At the PBEsol level, trigonal TiSi₃C₄ (P3m1) (+0.8% biaxial strain in the (0001) plane) shows an average volume per atom of 11.1 Å^3/atom.
According to PBE, hexagonal HfMoN₂ (P-6m2) (+2% biaxial strain in the (0001) plane) has a (0001) out-of-plane strain of -1.582 %.